Simulation summary

formula, theory, remark, log10 of the forward rate constant in s⁻¹ (200 °C), log10 of the forward rate constant in s⁻¹ (300 °C), log10 of the forward rate constant in s⁻¹ (400 °C), "log10 of the backward rate constant in s⁻¹ (300 °C, per site at unit coverages)"
reaction HfH(cyclo[CCHCHCHCH])CpCl* → HfH(cyclo[CCHCHCHCH])Cl* + (Cp)* on Hf/N-terminated HfN(100), harmonic transition-state theory on RPBE//rev-vdW-DF2, "the barrier may be far too high, as the path may not begin at the reactant's lowest pose; the saddle is mainly another motion than the bond's breaking", 4.2, 5.6, 6.6, 3.4